## IrCo3Nb4 (space group I4/mmm, no. 139)
r2SCAN+SOC results
volume: 14 Å³ per atom

## Al6MoWCo4 (space group I4/mmm)
HSE06 results
remark: doubtful
formation energy: -0.3 eV per atom